Computed values

- single gas-phase pair of neutral Li and Bi atoms, CM-frame energies, classical scattering off the repulsive wall of the lowest electronic state found: scalar-relativistic r2SCAN (remark: not checked against measurements) MTCS at 100 eV 2.50 Å², MTCS at 300 eV 1.34 Å², MTCS at 1000 eV 0.584 Å², MTCS at 3000 eV 0.244 Å²
- single gas-phase pair of neutral C and Mn atoms, CM-frame energies, classical scattering off the repulsive wall of the lowest electronic state found: scalar-relativistic PBE0 (remark: not checked against measurements) MTCS at 100 eV 1.81 Å², MTCS at 300 eV 1.06 Å², MTCS at 1000 eV 0.486 Å², MTCS at 3000 eV 0.197 Å²
- single gas-phase pair of neutral Sc and Ta atoms, CM-frame energies, classical scattering off the repulsive wall of the lowest electronic state found: scalar-relativistic r2SCAN (remark: not checked against measurements) MTCS at 100 eV 4.09 Å², MTCS at 300 eV 2.60 Å², MTCS at 1000 eV 1.46 Å², MTCS at 3000 eV 0.770 Å²
- an isolated pair of neutral Ti and Mo atoms, lowest electronic state found, classical scattering by the repulsive part of the potential, by centre-of-mass energy: scalar-relativistic ωB97M-V (remark: not checked against measurements) MTCS at 100 eV 3.62 Å², MTCS at 300 eV 2.36 Å², MTCS at 1000 eV 1.33 Å², MTCS at 3000 eV 0.666 Å²